Crystal	Symmetry	System	Method	Remark	Result
I adsorbed on clean Si(100)-p(2×2) with tilted dimers, 8.5 atoms/nm²	-	reaction I(g) → I(surface), 1.18 nm² cell	HSE06//r²SCAN+rVV10	r2SCAN+rVV10 missed its lab check on metals; a rebuilt layer, which a real surface needn't reach	mean reaction energy (from zero up to this coverage) -2.22 eV
OH-terminated amorphous SiO2 (4.1 OH nm⁻²)	-	band of the bend of OH bonded to Si (mixed with the Si-O stretch of OH bonded to Si; the 2nd highest in wavenumber of 3 such; one mode per cell) at the reacting site before the step (O)2Hf(NEtMe)2* + H2O → (O)2Hf(NEtMe)(OH)* + HNEtMe (earlier: Hf(NEtMe)4 binds at O-H and loses NEtMe as HNEtMe, then the grafted group loses NEtMe as HNEtMe to another O-H), 1.5 nm² cell	rev-vdW-DF2	not checked against measurements; one small patch, and a learned potential made the glass	infrared intensity (per cell, field normal to the surface) 21 km/mol
Lu-doped wurtzite GaN with Lu on 33.3% of cation sites	-	(0001) film at +2% biaxial strain, one quasi-random Ga32Lu16N48 cell	r²SCAN	the same calculation in r2SCAN+rVV10 missed its lab check	optical permittivity perpendicular to c 5.89; optical permittivity along c 6.00
short-circuited Cr/PbTiO3/Cr heterostructure (tetragonal P4mm film, all layers (001)-oriented)	-	16 cation planes thick, ending in TiO2 below and PbO above, bcc Cr strained to fit the film, abrupt single-domain model, polarized away from the top interface	r²SCAN+rVV10	not checked against measurements; sensitive to the k-mesh; carriers spilled into the film in r2SCAN+rVV10, so barriers and fields reflect a pinned band edge, not the interface	electric displacement field in the film's middle 89.2 μC/cm²
amorphous In-Ga-Zn oxide (In:Ga:Zn = 5:1:6)	-	O atom (bonded to 2 In, 1 Ga and 1 Zn; 2.63 Å from the defect) at interstitial H (charge -1; as a hydroxyl; nearest metals In at 2.6 Å, In at 2.6 Å, In at 2.6 Å, Ga at 2.7 Å and Zn at 2.9 Å)	r²SCAN	not checked against measurements; a learned potential made the glass; it may ionize in a larger cell; metals trap two of the electrons, and in HSE06 such forms are almost never as stable as charge +1; includes a lasting rearrangement of the glass; without the cell's charged background, about 0.2 eV higher per unit of positive charge; with the core hole its sign may differ	initial-state O 1s binding-energy shift (relative to its element's mean in the defect-free film) 0.27 eV; initial-state O 1s binding-energy shift (relative to the same atom without the defect) -0.12 eV
tetragonal SrTiO3	I4/mcm	Pt substituting for Ti (Pt_{Ti}), charge +1, spin 1/2, about C1 symmetry, nucleus: Pt with 6 O at 1.93 to 1.99 Å, part of the defect and with the most spin	DD-PBE0 on HSE06 geometries	some of the distortion may be the host's own	net spin on the atom (in its Voronoi cell) 0.431 electrons
tetragonal NbP	I4_1md	isolated 0.66 nm thick (112) slab, 6 atomic layers, unlike faces with the top one Nb-terminated, with 3.4 O atoms/nm² adsorbed in an ordered layer on the top face, 300 K, current along [11-1]	r²SCAN	not checked against measurements	ballistic conductance per width (Fermi level shifted by -0.2 eV) 2.01 G₀/nm; ballistic conductance per width (Fermi level shifted by -0.1 eV) 1.83 G₀/nm; ballistic conductance per width (Fermi level shifted by +0.1 eV) 2.02 G₀/nm; ballistic conductance per width (Fermi level shifted by +0.2 eV) 2.42 G₀/nm
a free-standing (110) film of 8 cation layers cut from α-PbO2-type (Pbcn) GeO2	-	indexed on a 4.3 × 5.3 × 4.8 Å cell, bare	r²SCAN+rVV10	not checked against measurements	surface energy (mean of both faces) 1.71 J/m²; energy relative to the bulk rutile (P42/mnm) phase 317.3 meV per cation; energy of the crystal that it was cut from relative to the bulk rutile (P42/mnm) phase 99.7 meV per cation; magnitude of the difference between its faces' vacuum levels 0.00 eV
CsCl-type RuAl bicrystal with Ti-for-Al substitution at its Σ5 (210)[001] symmetric tilt boundary	-	2.51 solute atoms per nm²	LAK + Landauer transport	the same calculation in r2SCAN missed its lab check on pure metals' clean boundaries; the solute hardly binds there; the solute's site lies off the boundary plane; may not be converged	specific resistance added to the clean boundary's 0.15 fΩ m²; specific resistance 2.10 fΩ m²; mean electron reflection probability 73.6 %; Landauer conductance per area 0.3508 ×10¹⁵ S/m²
Hf–N bond cleavage in Hf(OH)3-NH2 (a cluster model of an oxidized hafnium nitride surface) by HF in aqueous solution	-	3 further explicit waters, etchant at 1 mol/L, a path on which the metal first binds the new group	ωB97M-V/SMD//B3LYP-D4	this method missed its lab check; the metal has fewer neighbors than in many solids, so may react far more easily than its film; the metal may hold too few waters; ωB97M-V's barriers on metals are below measured ones	Gibbs energy barrier at 25 °C (largest rise from the reactants or any minimum reached first) 50.5 kJ/mol; log10 of the Eyring rate per bond in s⁻¹ (25 °C, 1 mol/L of etchant) 4.0
wurtzite AlN co-doped with Mg (6.25% of cation sites) and W (2.08% of cation sites)	-	stress-free, one quasi-random Al44Mg3WN48 cell, lowest unconstrained path found for polarization reversal in 48 formula units	GGA-PBEsol	not checked against measurements	switching barrier 75.1 meV per formula unit
reaction Co(acac)3(g) + 2 SiH4(g) → CoSi2(s) + 3 CH3CCH(g) + 6 CO(g) + 17/2 H2(g)	-	acac: acetylacetonate	optB88-vdW//rev-vdW-DF2	this method missed its lab check, putting depositions too far uphill	electronic reaction energy 13.32 eV; reaction free energy with each gas at 1 bar (200 °C) 1.45 eV; reaction free energy with each gas at 1 bar (300 °C) -0.65 eV; reaction free energy with each gas at 1 bar (400 °C) -2.76 eV